{"formula": "rock-salt ScS", "sg": "Fm-3m", "case": "-1.5% uniaxial strain along [001]", "xc": "M06-SX", "DOS within ~0.2 eV of EF [states/eV per atom]": 0.371, "average Fermi velocity [10⁵ m/s]": 10.63, "E_strain [meV per atom]": 4.704, "σ_uniaxial (tensile > 0) [GPa]": -4.721}
{"formula": "PtRhTa", "sg": "P6_3/mmc, No. 194", "xc": "DFT-PBEsol", "remark": "without LO-TO splitting", "highest phonon wavenumber at q = 0 (without LO–TO splitting) [cm⁻¹]": 198}
{"formula": "ringwoodite (Mg2SiO4)", "case": "+3% biaxial strain in (110), no Poisson relaxation", "xc": "DFT-r2SCAN", "average nearest-neighbour interatomic distance [Å]": 1.803, "smallest first-neighbour distance of silicon [Å]": 1.681, "maximum distance from Si to its first-shell neighbors [Å]": 1.685}
{"formula": "CdSnSe2", "sg": "P6_3mc, No. 186", "xc": "rVV10", "volume per atom [Å3/atom]": 32.0}